Computed values

Q: What does r²SCAN-D4//ωB97X-D3(BJ) give for gaseous NiO2 (name: nickel dioxide) (remark: the singlet is spin-contaminated, so the true gap may differ much; a ground state's spin is unsure)?
A: The electronic energy of the singlet state with respect to the quintet state is -0.29 eV.

Task: estimate the r²SCAN-D4//ωB97X-D3(BJ) result for gaseous RuF3(OH) (name: trifluoro(hydroxo)ruthenium) (remark: a ground state's spin is unsure).
Answer: electronic energy of the singlet state with respect to the quintet state 0.62 eV and relative electronic energy of the triplet (quintet = 0) 0.49 eV

Task: estimate the r²SCAN-D4//ωB97X-D3(BJ) result for gaseous Mn(CO)4⁺ (quintet, cation of: tetracarbonylmanganese) (remark: the singlet is spin-contaminated, so the true gap may differ much; a ground state's spin is unsure).
Answer: electronic energy of the singlet state with respect to the quintet state -0.07 eV

Task: estimate the ωB97M-V//ωB97X-D3(BJ) result for gaseous Ru(OMe)2 (name: dimethoxoruthenium) (remark: the singlet is spin-contaminated, so the true gap may differ much).
Answer: electronic energy of the singlet state with respect to the quintet state 0.29 eV

Q: What does ωB97M-V//ωB97X-D3(BJ) give for gaseous Mo(allyl)(CO)⁺ (quintet, cation of: (allyl)(carbonyl)molybdenum) (remark: the singlet is spin-contaminated, so the true gap may differ much; a ground state's spin is unsure)?
A: The electronic energy of the singlet state with respect to the quintet state is 0.40 eV.

Q: What does B2GP-PLYP-D3(BJ)//ωB97X-D3(BJ) give for gaseous MoCpH2⁻ (quintet, anion of: (cyclopentadienyl)dihydridomolybdenum) (remark: the singlet is spin-contaminated, so the true gap may differ much)?
A: The electronic energy of the singlet state with respect to the quintet state is 0.25 eV.

Task: estimate the r²SCAN-D4//ωB97X-D3(BJ) result for gaseous MoH(CO)⁻ (quintet, anion of: carbonylhydridomolybdenum) (remark: the singlet is spin-contaminated, so the true gap may differ much; a ground state's spin is unsure).
Answer: electronic energy of the singlet state with respect to the quintet state 0.32 eV

Q: What does PBE0-D3(BJ)//ωB97X-D3(BJ) give for gaseous RuOF⁻ (quintet, anion of: fluorooxoruthenium) (remark: the singlet is spin-contaminated, so the true gap may differ much; a ground state's spin is unsure)?
A: The electronic energy of the singlet state with respect to the quintet state is 0.18 eV.

Q: What does ωB97M-V//ωB97X-D3(BJ) give for gaseous Mo(OH)2 (name: dihydroxomolybdenum) (remark: the singlet is spin-contaminated, so the true gap may differ much)?
A: The electronic energy of the singlet state with respect to the quintet state is 0.68 eV.

Q: What does r²SCAN-D4//ωB97X-D3(BJ) give for gaseous RuF3(NH2) (name: amidotrifluororuthenium) (remark: a ground state's spin is unsure)?
A: The electronic energy of the singlet state with respect to the quintet state is 0.45 eV and the relative electronic energy of the triplet (quintet = 0) is 0.19 eV.

Task: estimate the B2GP-PLYP-D3(BJ)//ωB97X-D3(BJ) result for gaseous Ru(dmae)⁻ (quintet, anion of: (2-dimethylaminoethoxo)ruthenium) (remark: the singlet is spin-contaminated, so the true gap may differ much).
Answer: electronic energy of the singlet state with respect to the quintet state 0.45 eV

Q: What does r²SCAN-D4//ωB97X-D3(BJ) give for gaseous TaI (name: tantalum monoiodide) (remark: the singlet is spin-contaminated, so the true gap may differ much; a ground state's spin is unsure)?
A: The electronic energy of the singlet state with respect to the quintet state is 0.35 eV.

Q: What does ωB97M-V//ωB97X-D3(BJ) give for gaseous Mo(PMe3)2 (name: bis(trimethylphosphine)molybdenum) (remark: the singlet is spin-contaminated, so the true gap may differ much)?
A: The electronic energy of the singlet state with respect to the quintet state is 0.83 eV.

Task: estimate the r²SCAN-D4//ωB97X-D3(BJ) result for gaseous RuOCl⁻ (quintet, anion of: chlorooxoruthenium) (remark: the singlet is spin-contaminated, so the true gap may differ much).
Answer: electronic energy of the singlet state with respect to the quintet state 0.43 eV

Q: What does B2GP-PLYP-D3(BJ)//ωB97X-D3(BJ) give for gaseous NbI2⁻ (quintet, anion of: niobium diiodide) (remark: the singlet is spin-contaminated, so the true gap may differ much)?
A: The electronic energy of the singlet state with respect to the quintet state is 0.65 eV.

Q: What does PBE0-D3(BJ)//ωB97X-D3(BJ) give for gaseous OsF4 (name: osmium tetrafluoride) (remark: the singlet is spin-contaminated, so the true gap may differ much; a ground state's spin is unsure)?
A: The electronic energy of the singlet state with respect to the quintet state is 0.48 eV.

Task: estimate the r²SCAN-D4//ωB97X-D3(BJ) result for gaseous MoMe(CO)⁻ (quintet, anion of: carbonyl(methyl)molybdenum) (remark: the singlet is spin-contaminated, so the true gap may differ much; a ground state's spin is unsure).
Answer: electronic energy of the singlet state with respect to the quintet state 0.14 eV

Task: estimate the B2GP-PLYP-D3(BJ)//ωB97X-D3(BJ) result for gaseous IrCl2⁺ (quintet, cation of: iridium dichloride) (remark: the singlet is spin-contaminated, so the true gap may differ much).
Answer: electronic energy of the singlet state with respect to the quintet state 0.41 eV

Task: estimate the r²SCAN-D4//ωB97X-D3(BJ) result for gaseous NiO(OH)⁺ (quintet, cation of: hydroxooxonickel) (remark: the singlet is spin-contaminated, so the true gap may differ much; a ground state's spin is unsure).
Answer: electronic energy of the singlet state with respect to the quintet state 0.23 eV

Q: What does ωB97M-V//ωB97X-D3(BJ) give for gaseous Cr(PF3)3 (name: tris(trifluorophosphine)chromium) (remark: a ground state's spin is unsure)?
A: The electronic energy of the singlet state with respect to the quintet state is 0.14 eV.

Task: estimate the B2GP-PLYP-D3(BJ)//ωB97X-D3(BJ) result for gaseous Mo(O)H⁻ (quintet, anion of: hydridooxomolybdenum) (remark: the singlet is spin-contaminated, so the true gap may differ much; a ground state's spin is unsure).
Answer: electronic energy of the singlet state with respect to the quintet state 0.32 eV

Q: What does ωB97M-V//ωB97X-D3(BJ) give for gaseous MoMeF2⁻ (quintet, anion of: difluoro(methyl)molybdenum) (remark: the singlet is spin-contaminated, so the true gap may differ much)?
A: The electronic energy of the singlet state with respect to the quintet state is 0.52 eV.